Computed values

r2SCAN gives the (0001) CsY2Sc2GeS4 surface [R-3m] a surface energy per unit area of 0.35 J/m².

r2SCAN gives the (010) surface of Be5Ge2Si3N10 [Pna21] a surface energy per unit area of 2.37 J/m².

r2SCAN gives the (0001) surface of Zr2InC [R-3m] a surface energy per unit area of 1.67 J/m².

r2SCAN gives the (001) AgInZrF8 surface [P-1] a surface energy per unit area of 0.39 J/m².

r²SCAN+rVV10 gives the (100) surface of BiAsSe [Pnma] a surface energy per unit area of 0.44 J/m².

r2SCAN predicts that the (101) PtAg3 surface [I4/mmm] has a surface energy per unit area of 1.28 J/m².

r²SCAN+rVV10 predicts that the (102) AgCuI2 surface [I-42d] has a surface energy per unit area of 0.20 J/m².

r²SCAN+rVV10 gives the (011) surface of Cs2CaSnI6 [P21/c] a surface energy per unit area of 0.23 J/m².

r²SCAN+D4 gives the (0001) Nb2S surface [P6_3/mmc] (remark: perhaps lowered by a distortion) a surface energy per unit area of 2.18 J/m².

r²SCAN+U gives the (013) BaNdFeO4 surface [Pnma] a surface energy per unit area of 1.11 J/m².

r2SCAN gives the (100) surface of Be11PtSe12 [Fdd2] a surface energy per unit area of 0.06 J/m².

r2SCAN gives the (10-1) Nb2PSe2 surface [P2_1/m] a surface energy per unit area of 0.44 J/m².

r²SCAN+rVV10 predicts that the (0001) Bi26ThSe19S3 surface [R3] has a surface energy per unit area of 0.19 J/m².

r2SCAN predicts that the (112) HfTaSi surface [Pnma] has a surface energy per unit area of 2.52 J/m².

r2SCAN gives the (110) BaAlSi surface [P2_13] a surface energy per unit area of 0.63 J/m².

r2SCAN predicts that the (201) surface of OsPd11Au4Sn16 [C2/m] has a surface energy per unit area of 0.92 J/m².